DFT results

1. CdZn₃S₃Te (R3m, no. 160): GGA-PBEsol bulk modulus K 65 GPa